Simulation summary

Task: estimate the DFT (r2SCAN) result for the (121) surface of MgGaAlO4 (Imma) (remark: may be polar).
Answer: surface energy 1.8 J/m2

Task: estimate the Boltzmann equation in r²SCAN result for LiZnGaGeP2S2 (P-4).
Answer: share of the lattice thermal conductivity that is tunnelling between modes at 300 K by the Boltzmann equation in r2SCAN 1.66 % and mean width of the phonons, as a share of their frequency, in r2SCAN at 300 K 0.7 %

Task: estimate the DFT (r2SCAN) result for Re2OsAl2 (I4/mmm).
Answer: energy of formation -0.4 eV/atom

Task: estimate the r²SCAN+rVV10 result for ZrCoRuIn (F-43m).
Answer: energy of formation -0.4 eV/atom

Q: What does DFT (r2SCAN) give for ScHf3N4 (#221)?
A: The volume is 11 Å³/atom.

Q: What does DFT (r2SCAN) give for Mg3B4O (R-3m)?
A: The resistivity at 300 K of a square wire 8 nm wide in r2SCAN is 18.4 μΩ cm.

Q: What does DFT (r2SCAN) give for Y4Sn2Se5 (#71)?
A: The energy of formation is -1.7 eV/atom.

Q: What does PBE0 give for NaAlSi6O(CN2)4N6 (#4)?
A: The volume is 13 Å³/atom.

Task: estimate the evGW0 result for Cs2In2O3 (#155).
Answer: calculated band gap 2.9 eV

Q: What does DFT-PBEsol give for CsNbO2F2 (#7)?
A: The net moment is 0.0 μB/atom.

Task: estimate the hybrid DFT (HSE06) result for ZnReN3 (#161).
Answer: calculated band gap 1.7 eV

Q: What does r²SCAN with independent particles and G0W0's gap, at long wavelengths give for Ta2O3Br3 (Amm2) (gap: G0W0, wavelength: 589, thickness: 500)?
A: The long-wave refractive index by independent particles is 1.88 and the long-wave birefringence by independent particles is 0.145.

Task: estimate the DFT (r2SCAN) result for Ba3Ti2O7 (#42).
Answer: hydrostatic piezoelectric coefficient 26.0 pC/N, least principal strain coefficient in a field along the polar axis -12.6 pC/N, largest piezoelectric shear coefficient 139.9 pC/N and largest coupling of a shear thickness vibration 54.6 %

Q: What does DFT (r2SCAN) give for AgSn2TeSe2 (I4/mmm)?
A: The calculated band gap is 0.0 eV.

Q: What does hybrid DFT (HSE06) give for Hf7Zr8GeO32 (#121)?
A: The calculated band gap is 5.6 eV.

Q: What does DFT (r2SCAN) give for 1T-ZrTe2 (P-3m1)?
A: The density is 5.90 g/cm³, the energy above competing phases is -85 meV/atom, the cohesive energy is 4.47 eV/atom and the states at Fermi level is 0.14 per eV per atom.
In experiments on it, the density is 6.38 g/cm³ and the cohesive energy is 4.58 eV per atom (heats of formation).